Crystal, Symmetry, System, Method, Remark, net magnetic moment of the simulation cell (spin only) [Bohr magnetons], Maximum spin magnetic moment on a single atom [Bohr magnetons]
In4MgMnS8, R3m, "point defect Cl(S) (next to 3 In and 1 Mg), 1 out of 16", SCAN+rVV10, "not the ground state; doubtful: the moment doesn't fit the electron count, so bands are partly filled on this k-mesh", 9.739, 4.418
chalcopyrite copper aluminum disulfide, -, "point defect Ti(Cu), 1 out of 8", r²SCAN, -, 2.926, 1.667